{"compound": "monoclinic B7 C2 N7", "space_group": "Cm", "method": "r²SCAN", "E_f [eV per atom]": -1.2}
{"compound": "monoclinic As2 Cu1 K4 Li1", "space_group": "C2/m", "method": "r²SCAN", "E_f [eV per atom]": -0.5}
{"compound": "trigonal In6 O18 Te1 W2", "space_group": "P321", "method": "r²SCAN", "E_f [eV per atom]": -1.9}
{"compound": "monoclinic As1 Mn3 O7", "space_group": "Cm", "method": "r²SCAN", "crystal density [g cm⁻³]": 4.46, "atomisation energy per atom [eV per atom]": 4.71, "N(EF) [per eV per atom]": 0.102}
{"compound": "hexagonal Cu2 Ga1", "space_group": "P-62m", "method": "r²SCAN", "calculated E_gap [eV]": 0.0}
{"compound": "MoGaAl", "space_group": "Cmcm", "system": "(131) surface", "method": "r²SCAN", "electron work function [eV]": 4.5}
{"compound": "monoclinic Ge2 Ir1 Pt1", "space_group": "P21/m", "method": "r²SCAN", "modulus of elasticity in shear [GPa]": 81, "Young modulus [GPa]": 212}
{"compound": "rhombohedral Ca2 Er1 O6 Ta1", "space_group": "R3", "method": "r²SCAN", "E_f [eV per atom]": -3.5}
{"compound": "monoclinic Rh2 Sc5(11-1)", "space_group": "C2/c", "method": "r²SCAN", "surface energy [J/m2]": 1.4}
{"compound": "Ra7Ba25O32", "space_group": "Pm-3m", "system": "(310) surface", "method": "r²SCAN", "surface energy [J/m2]": 0.5}
{"compound": "orthorhombic Ca1 Ge1 Lu2 Rh2 Si2", "space_group": "Cmc21", "system": "He at an interstitial site", "method": "r²SCAN", "binding energy of a single interstitial He atom [eV]": -1.17, "relaxation volume of one He interstitial [Å³]": 3.8, "change in total magnetic moment of the cell on adding one He atom [μB]": 0.00}
{"compound": "CsRb3Cd4Cl12", "space_group": "Pm", "method": "r²SCAN+rVV10", "E_f [eV per atom]": -1.8}
{"compound": "monoclinic Be2 Ga1 N5 Si2", "space_group": "P21", "method": "HSE", "calculated Eg (direct) [eV]": 5.93}
{"compound": "orthorhombic Br8 Cl16 Cs7 Na1 Pt4", "space_group": "Cmm2", "method": "HSEsol", "E_f [eV per atom]": -1.3}
{"compound": "monoclinic Cu13 Nb8 O36 Ta4", "space_group": "C2/m", "method": "r²SCAN", "E_f [eV per atom]": -2.1}
{"compound": "orthorhombic C2 Cu1 N3", "space_group": "Cmcm", "method": "HSE", "calculated Eg (direct) [eV]": 3.62}
{"compound": "tetragonal K1 La4 Pd15", "space_group": "P4/mmm", "method": "r²SCAN", "remark": "the magnetic order is undecided", "maximum atomic magnetic moment μ_max [μB]": 0.28, "magnetization [T]": 0.02, "Fermi-level spin polarization magnitude [%]": 28, "energy gain of the FM state over the most stable alternative spin configuration [meV per magnetic atom]": 0.0}
{"compound": "tetragonal Ga1 Ge3", "space_group": "I-42d", "method": "r²SCAN+rVV10", "net spin moment [μB per atom]": 0.0}
{"compound": "orthorhombic B3 F1 N2 O1", "space_group": "Pnma", "method": "r²SCAN", "r2SCAN-calculated ε_inf": 2.93}
{"compound": "tetragonal Br2 Cu1 O1 Y1", "space_group": "P4/nmm", "method": "r²SCAN", "E_f [eV per atom]": -2.1}
{"compound": "rhombohedral O8 Tl3 W2", "space_group": "R-3m", "method": "HSE", "calculated Eg (direct) [eV]": 1.07}
{"compound": "half-Heusler ZrCoBi(110)", "system": "nonmagnetic calculation", "method": "r²SCAN", "IP [eV]": 4.1}
{"compound": "hexagonal Pd1 S8 Ta4", "space_group": "P63/mmc", "method": "r²SCAN", "E_f [eV per atom]": -1.1}
{"compound": "orthorhombic Ca3 Cd1 O4", "space_group": "Cmmm", "method": "HSE", "calculated Eg (direct) [eV]": 4.48}